First-principles data

When YVO4 (I41/amd) is measured, the bulk modulus is 138 GPa.
Task: estimate the PET-OMAD-S (machine-learned potential) result for YVO4 (I41/amd).
Answer: bulk modulus K 133 GPa